First-principles data

Task: estimate the PBEsol on r2SCAN geometries result for an extra Co atom in amorphous SiO2 with one OH group to six Si (charge 0, mean over cells) (remark: not checked against measurements; the glass is a bond-switching model; a saddle is unconfirmed; a lower path may be missing).
Answer: barrier to migrate 10 Å from its lowest site 1.98 eV

Q: What does DFT (r2SCAN) give for an extra Co atom in amorphous TiSi2O6 (charge 0, mean over cells) (remark: not checked against measurements; a learned potential made the glass; charge or spin leaves the guest in some cells)?
A: The barrier to migrate 10 Å from its lowest site is 0.97 eV.

Task: estimate the HSE06 on r2SCAN geometries result for yttrium interstitial in amorphous La₂O₃ (charge state +3, averaged over cells) (remark: not checked against measurements; a learned potential made the glass; a saddle is unconfirmed; the glass settles at the lowest site, which raises the barrier; a lower path may be missing).
Answer: barrier to migrate 10 Å from its lowest site 5.84 eV

Q: What does DD-PBE0 on r2SCAN geometries give for iridium interstitial in amorphous Nb₂O₅ (charge state +1, averaged over cells) (remark: not checked against measurements; a learned potential made the glass)?
A: The barrier to migrate 10 Å from its lowest site is 2.36 eV.

Q: What does PBEsol on r2SCAN geometries give for magnesium interstitial in amorphous HfO₂ (charge state +2, averaged over cells) (remark: not checked against measurements; a learned potential made the glass; a lower path may be missing)?
A: The barrier to migrate 10 Å from its lowest site is 2.61 eV.

Task: estimate the DD-PBE0 on r2SCAN geometries result for molybdenum interstitial in amorphous GeO₂ (charge state 0, averaged over cells) (remark: not checked against measurements; a learned potential made the glass; a saddle is unconfirmed; a lower path may be missing).
Answer: barrier to migrate 10 Å from its lowest site 4.72 eV

Q: What does r2SCAN+rVV10 on r2SCAN geometries give for an extra Ir atom in amorphous SiOₓ with x = 1.5 (charge state +1, averaged over cells) (remark: not checked against measurements; the glass is a bond-switching model; a lower path may be missing)?
A: The barrier to migrate 10 Å from its lowest site is 4.57 eV.

Q: What does DFT (r2SCAN) give for an extra Ge atom in organosilicate glass (SiCOH) with one methyl group to each Si (charge 0, mean over cells) (remark: not checked against measurements; the glass is a bond-switching model; a lower path may be missing)?
A: The barrier to migrate 10 Å from its lowest site is 2.83 eV.

Task: estimate the DD-PBE0 on r2SCAN geometries result for a single Co impurity in carbon-doped silicon oxide (SiCOH) with 25% CH₂ bridging (charge state +1, averaged over cells) (remark: not checked against measurements; the glass is a bond-switching model).
Answer: barrier to migrate 10 Å from its lowest site 0.65 eV

Task: estimate the DD-PBE0 on r2SCAN geometries result for molybdenum interstitial in amorphous Na₂Si₂O₅ (charge state 0, averaged over cells) (remark: not checked against measurements; a learned potential made the glass; a lower path may be missing; a saddle is unconfirmed; an electronic state is unsure).
Answer: barrier to migrate 10 Å from its lowest site 4.12 eV

Q: What does DFT (r2SCAN) give for iron interstitial in amorphous Si₃N₄ (charge state 0, averaged over cells) (remark: not checked against measurements; a learned potential made the glass; charge or spin leaves the guest in some cells; the guest binds to a flaw of the glass in some cells; an electronic state is unsure; a lower path may be missing)?
A: The barrier to migrate 10 Å from its lowest site is 2.93 eV.

Q: What does DFT (r2SCAN) give for rhodium interstitial in amorphous Zr₂Al₂O₇ (charge state +1, averaged over cells) (remark: not checked against measurements; a learned potential made the glass; an electronic state is unsure; a lower path may be missing)?
A: The barrier to migrate 10 Å from its lowest site is 2.74 eV.

Task: estimate the HSE06 on r2SCAN geometries result for interstitial Ge in Si-rich a-SiN:H (13 at.% H) (charge state 0, averaged over cells) (remark: not checked against measurements; the glass is a bond-switching model).
Answer: barrier to migrate 10 Å from its lowest site 3.43 eV

Task: estimate the DFT (r2SCAN) result for an extra Sn atom in phosphosilicate glass with one P to eight Si (charge 0, mean over cells) (remark: not checked against measurements; the glass is a bond-switching model; a lower path may be missing; charge or spin leaves the guest in some cells).
Answer: barrier to migrate 10 Å from its lowest site 3.26 eV

Q: What does DD-PBE0 on r2SCAN geometries give for a single Ni interstitial in amorphous SiO₂ containing one OH group for every six Si atoms (charge state +1, averaged over cells) (remark: not checked against measurements; the glass is a bond-switching model)?
A: The barrier to migrate 10 Å from its lowest site is 1.02 eV.

Task: estimate the HSE06 on r2SCAN geometries result for an extra Ni atom in amorphous GeS2 (charge 0, mean over cells) (remark: not checked against measurements; a learned potential made the glass; an electronic state is unsure; the guest binds to a flaw of the glass in some cells; charge or spin leaves the guest in some cells).
Answer: barrier to migrate 10 Å from its lowest site 1.62 eV

Task: estimate the DFT (r2SCAN) result for zinc interstitial in amorphous MgSiO₃ (charge state +2, averaged over cells) (remark: not checked against measurements; a learned potential made the glass; a lower path may be missing).
Answer: barrier to migrate 10 Å from its lowest site 2.65 eV

Q: What does DFT (r2SCAN) give for cobalt interstitial in amorphous MgSiO₃ (charge state +1, averaged over cells) (remark: not checked against measurements; a learned potential made the glass)?
A: The barrier to migrate 10 Å from its lowest site is 1.80 eV.

Q: What does r2SCAN+rVV10 on r2SCAN geometries give for an extra Ni atom in organosilicate glass (SiCOH) with one methyl group to three Si (charge state 0, averaged over cells) (remark: not checked against measurements; the glass is a bond-switching model)?
A: The barrier to migrate 10 Å from its lowest site is 1.33 eV.

Task: estimate the r2SCAN+rVV10 on r2SCAN geometries result for interstitial Ti in a-SiCN:H with 39 at.% H (charge state 0, averaged over cells) (remark: not checked against measurements; the glass is a bond-switching model; a lower path may be missing).
Answer: barrier to migrate 10 Å from its lowest site 3.74 eV

Q: What does DFT (r2SCAN) give for ruthenium interstitial in amorphous GeO₂ (charge state +1, averaged over cells) (remark: not checked against measurements; a learned potential made the glass; an electronic state is unsure)?
A: The barrier to migrate 10 Å from its lowest site is 1.97 eV.

Q: What does DD-PBE0 on r2SCAN geometries give for an extra W atom in borosilicate glass with four B to 15 Si (charge 0, mean over cells) (remark: not checked against measurements; the glass is a bond-switching model; a saddle is unconfirmed)?
A: The barrier to migrate 10 Å from its lowest site is 3.84 eV.

Task: estimate the PBEsol on r2SCAN geometries result for hafnium interstitial in amorphous HfO₂ (charge state +4, averaged over cells) (remark: not checked against measurements; a learned potential made the glass; a lower path may be missing; the glass settles at the lowest site, which raises the barrier).
Answer: barrier to migrate 10 Å from its lowest site 4.63 eV

Task: estimate the HSE06 on r2SCAN geometries result for silver interstitial in amorphous Si₂N₂O (charge state +1, averaged over cells) (remark: not checked against measurements; a learned potential made the glass; the guest binds to a flaw of the glass in some cells).
Answer: barrier to migrate 10 Å from its lowest site 2.44 eV

Q: What does PBEsol on r2SCAN geometries give for interstitial Rh in Si-rich a-SiN:H (13 at.% H) (charge state +1, averaged over cells) (remark: not checked against measurements; the glass is a bond-switching model; a lower path may be missing; the glass settles at the lowest site, which raises the barrier)?
A: The barrier to migrate 10 Å from its lowest site is 2.93 eV.

Task: estimate the r2SCAN+rVV10 on r2SCAN geometries result for an extra iridium atom in H-free silicon oxycarbide glass containing 9% C (charge state +1, averaged over cells) (remark: not checked against measurements; the glass is a bond-switching model).
Answer: barrier to migrate 10 Å from its lowest site 3.99 eV

Q: What does r2SCAN+rVV10 on r2SCAN geometries give for an extra Sr atom in hydrogenated amorphous silicon, with 10% H (charge +2, mean over cells) (remark: not checked against measurements; a learned potential made the glass; a lower path may be missing; a saddle is unconfirmed)?
A: The barrier to migrate 10 Å from its lowest site is 3.26 eV.

Q: What does DFT (r2SCAN) give for atomic Ni incorporated interstitially in a-C:H ([H] = 36 at.%) (charge state 0, averaged over cells) (remark: not checked against measurements; the glass is a bond-switching model; an electronic state is unsure; a lower path may be missing)?
A: The barrier to migrate 10 Å from its lowest site is 2.57 eV.

Q: What does HSE06 on r2SCAN geometries give for tungsten interstitial in amorphous GeSe (charge state 0, averaged over cells) (remark: not checked against measurements; a learned potential made the glass; a saddle is unconfirmed; a lower path may be missing)?
A: The barrier to migrate 10 Å from its lowest site is 3.47 eV.

Q: What does PBEsol on r2SCAN geometries give for an extra Zn atom in phosphosilicate glass with one P to eight Si (charge 0, mean over cells) (remark: not checked against measurements; the glass is a bond-switching model)?
A: The barrier to migrate 10 Å from its lowest site is 1.57 eV.

Q: What does r2SCAN+rVV10 on r2SCAN geometries give for an extra Ti atom in organosilicate glass (SiCOH) with one methyl group to each Si (charge +1, mean over cells) (remark: not checked against measurements; the glass is a bond-switching model; a saddle is unconfirmed; an electronic state is unsure; a lower path may be missing)?
A: The barrier to migrate 10 Å from its lowest site is 1.97 eV.

Task: estimate the HSE06 on r2SCAN geometries result for interstitial Ag in organosilicate glass (SiCOH) with a CH3/Si ratio of 2/3 (charge state +1, averaged over cells) (remark: not checked against measurements; the glass is a bond-switching model).
Answer: barrier to migrate 10 Å from its lowest site 0.64 eV